Calculated properties

| Crystal | Symmetry | System | Method | Remark | Result |
|---|---|---|---|---|---|
| MoTi5 | Cmmm, #65 | - | r2SCAN | without LO-TO splitting | highest zone-center phonon frequency 258 cm-1 |
| VLi3S3Se | R3m, #160 | - | HSE06 | - | calculated smallest direct gap 3.158 eV |
| Cu5ZrSb | P4/mmm, #123 | - | r²SCAN+SOC | - | formation energy 0.16 eV/atom |
| ZnCu4Hf | F-43m, #216 | - | HISS+SOC | - | density of states within about 0.2 eV of the Fermi level 0.101 states/eV per atom; shear modulus (Hill average) 72.33 GPa; Young's modulus (Hill average) 184.5 GPa; elastic constant C11 214.6 GPa; elastic constant C12 98.32 GPa; elastic constant C44 83.72 GPa |
| L12 Mn3Ge | Pm-3m | +1.2% uniaxial strain along [001] | SCAN+rVV10 | doubtful | volume 12.2 Å³/atom |
| GaRh2Mn | Fm-3m, #225 | +1.5% strain along [001], no Poisson relaxation | HSEsol | - | net magnetic moment 1.18 μB/atom |
| Cu2ZrSc3 | P4/mmm, #123 | - | vdW-DF3-opt2 | - | density of states within about 0.2 eV of the Fermi level 0.900 states/eV per atom |
| Te4O9 | R-3, #148 | - | r²SCAN+D3(BJ) | - | formation energy -1.07 eV/atom |